Q: What does HSE06 give for Ni$_{3}$Cu$_{2}$Al (C2/m) (remark: doubtful: it includes the strain energy of another functional's geometry)?
A: The ΔH$_{f}$ is -0.21 eV/atom.

Q: What does rMS-RPBEl give for HgPb$_{3}$S$_{3}$Se (R3m) (remark: doubtful: it includes the strain energy of another functional's geometry)?
A: The ΔH$_{f}$ is -0.27 eV/atom.

Q: What does HSE06 give for ZrNbSi$_{2}$As$_{2}$ (P4mm) (remark: doubtful: it includes the strain energy of another functional's geometry)?
A: The ΔH$_{f}$ is -0.79 eV/atom.

Task: estimate the PBEsol result for YScCSe (P6$_{3}$mc).
Answer: ΔH$_{f}$ -1.21 eV/atom

Task: estimate the r2SCAN result for Cs2Ag2ZrSe4 (P1).
Answer: ΔH$_{f}$ -1.07 eV/atom

Q: What does vdW-DF-cx give for Sc$_{4}$PtNi$_{2}$Sn (R-3m)?
A: The ΔH$_{f}$ is -0.72 eV/atom.

Task: estimate the PBEsol result for Hf$_{4}$SnC$_{2}$As (P-6m2).
Answer: ΔH$_{f}$ -0.97 eV/atom

Q: What does PET-OMat-S (machine-learned potential) give for CoPd$_{2}$CuSn$_{4}$ (P3m1)?
A: The ΔH$_{f}$ is -0.26 eV/atom.